First-principles data

1. BaLuAgS3 [#63]: r2SCAN mean atomic volume 23.8 A^3/atom
2. Sn4C3O [#65]: HSE06 (remark: doubtful: it includes the strain energy of another functional's geometry) E_form 0.82 eV atom⁻¹
3. WMo2Se6 [#187], -3% biaxial strain in the (0001) plane: rev-vdW-DF2 mean atomic volume 20.2 A^3/atom
4. Ru2NiSn [#123]: LAK N(E) within ~0.2 eV of EF 0.694 states/eV per atom, average band velocity magnitude at EF 3.316 10⁵ m/s
5. ScCd3AlO6 [#160]: MACE-MPA-0 (machine-learned potential) lowest optical phonon frequency at Γ (imaginary shown as negative) 27.50 1/cm
6. MnPt9Au2 [#123], +1.5% biaxial strain in the (100) plane: MACE-MPA-0 (machine-learned potential) mean atomic volume 15.9 A^3/atom
7. Cu2Al2GeO6 [C2/m]: PBEsol electron effective mass 0.61 m_0
8. LuB12 [#225]: PBEsol+SOC E_form -0.25 eV atom⁻¹
9. C6H10S2 [P21/c]: HSE06+D3 d_min(C–first shell) 1.082 Å, longest C–neighbour distance in the first coordination sphere 1.096 Å
10. Fe3Au5CoNi [#6], on the lattice of Fe3Pt5CoNi: r2SCAN N(E) within ~0.2 eV of EF 0.614 states/eV per atom, DOS spin polarization near EF -62.44 %, maximum site-projected spin moment 3.091 Bohr magnetons
11. FeAu3C6N6 [#162]: HSE06 (remark: doubtful: the run may have ended in a false, metastable or unconverged electronic or spin state) maximum site-projected spin moment 0.257 Bohr magnetons
12. BaAg2AlSe4 [#23]: HSEsol N(E) within ~0.2 eV of EF 0.269 states/eV per atom
13. C10H8As3O6Ta [C2]: rVV10 (remark: doubtful) orientationally averaged effective hole mass (harmonic average) 5.938 m_0
14. Au2AgCu2Zn2 [#12]: PBEsol N(E) within ~0.2 eV of EF 0.284 states/eV per atom
15. WPd8 [#139], +1.2% shear strain between [100] and [001]: MACE-MPA-0 (machine-learned potential) elastic strain energy 0.652 meV per atom, σ_shear 1.134 GPa
16. LiPO2 [#11]: MACE-MPA-0+D3(BJ) (machine-learned potential) mean atomic volume 11.9 A^3/atom